Formula	System	Theory	Remark	Result
near-interface H interstitial in GeO₂/Ge(111)	2.9 Å into the Ge from interface 1, bonded to 1 Ge at charge +1, bonded to 1 Ge at charge -1	HSE06	one site in one model; its depth differs with its charge; this method missed its lab check	energy of the +1/0 charge transition level above the valence-band maximum of germanium 0.33 eV; (+1/0) charge transition level below the CBM of Ge 0.34 eV; thermodynamic charge-state transition energy (+1/0) measured from the valence band top of amorphous GeO₂ 3.60 eV; energy from the +1/0 transition level up to the amorphous GeO₂ CBM 1.58 eV
near-interface H interstitial in HfO₂/Ge(001)	0.2 Å into the Ge from interface 1, the upper (001) face of Ge against HfO2, bonded to 1 O at charge +1, bonded to 1 O at charge -1	TASK	one site in one model; one charge is only metastable; includes a wider rearrangement of the stack; its rebonding leaves an atom further out short of a bond; the same calculation in HSE06 missed its lab check	energy of the +1/0 charge transition level above the valence-band maximum of germanium 2.79 eV
near-interface H interstitial in Al₂O₃/Ge(001)	4.6 Å into the amorphous Al2O3 from interface 1, the upper (001) face of Ge against Al2O3, bonded to 1 O at charge +1, bonded to 2 Al at charge -1	r2SCAN	one site in one model; one charge is only metastable; includes a wider rearrangement of the stack; the same calculation in HSE06 missed its lab check	energy of the +1/-1 charge transition level above the valence-band maximum of germanium 1.71 eV